First-principles data

trigonal CuZr₄S₈ (P3m1, #156); r2SCAN, from the optical spectrum; intraband plasma energy ħω_p 2.10 eV
Sc2AlN (C2/c); r2SCAN, from the optical spectrum; intraband plasma energy ħω_p 2.25 eV
tetragonal ThRhSi₃ (I4mm, #107); r2SCAN, from the optical spectrum; intraband plasma energy ħω_p 3.98 eV
trigonal TiCo₃Ga₂ (P3̄m1, #164); r2SCAN, from the optical spectrum; intraband plasma energy ħω_p 2.97 eV
A15 V₃Ge, wavelength: 633, thickness: 10; PBEsol, from the optical spectrum; intraband plasma energy ħω_p 3.47 eV
tetragonal HfGeS (P4/nmm, #129); r2SCAN, from the optical spectrum; intraband plasma energy ħω_p 3.17 eV
sudburyite (PdSb); r2SCAN, from the optical spectrum; intraband plasma energy ħω_p 6.85 eV
KBa2Nb3O9 (P-3m1), wavelength: 1000, thickness: 10; r2SCAN, from the optical spectrum; intraband plasma energy ħω_p 3.81 eV
orthorhombic Ti₃Mo₂Si₃ (Amm2, #38); r2SCAN, from the optical spectrum; intraband plasma energy ħω_p 2.03 eV
tetragonal FeCo₅Ga₄ (P4/mmm, #123); r2SCAN, from the optical spectrum; intraband plasma energy ħω_p 4.28 eV
tetragonal Zr₆Pb₂O (P4/mnc, #128); r2SCAN, from the optical spectrum; intraband plasma energy ħω_p 2.27 eV
cubic LiMgPtGe (F4̄3m, #216); r2SCAN, from the optical spectrum; intraband plasma energy ħω_p 6.45 eV